{"compound": "intermetallic Cs2PdBi2", "space_group": "Cmcm, #63", "system": "temperature: 300, doping: 20", "method": "r2SCAN's bands with HSE06's correction to the gap (with spin-orbit coupling)", "calculated Eg with SOC (negative values indicate band overlap) [eV]": 0.93}
{"compound": "YIrSi3 (yttrium iridium silicide)", "space_group": "I4mm, #107", "method": "DFT-r2SCAN", "mean atomic volume [A^3/atom]": 17}
{"compound": "BaNiTeO6", "space_group": "P312, #149", "system": "element: Li", "method": "the filling of voids (a learned potential's choice of filling)", "inserted Li per f.u.": 1}
{"compound": "Sr4SiI4", "space_group": "C2/m, #12", "method": "r2SCAN+rVV10", "magnetization M [Bohr magnetons per atom]": 0.0}
{"compound": "FeZrF6", "space_group": "P-1", "method": "r2SCAN+U", "ρ_calc [g/cm3]": 3.49, "energy relative to the most stable decomposition products [meV/atom]": 20}
{"compound": "BaLaMn2O6 (barium lanthanum manganese oxide)", "space_group": "R-3, #148", "method": "PBE+U", "ρ_calc [g/cm3]": 6.07}
{"compound": "Sm2WSiO8", "space_group": "I-4m2, #119", "system": "temperature: 1200", "method": "PET-OMat corrected by r2SCAN", "difference between the highest and lowest linear thermal expansion coefficients along the crystallographic axes over 300–1200 K, from molecular dynamics with a DFT-corrected machine-learning potential [10⁻⁶/K]": 10.6, "magnitude of the mean linear thermal expansion coefficient from 300 to 1200 K [10⁻⁶/K]": 5.3}
{"compound": "intermetallic HoAu3", "space_group": "P63/mmc, #194", "method": "DFT-r2SCAN", "G [GPa]": 23, "elastic modulus (E) [GPa]": 64}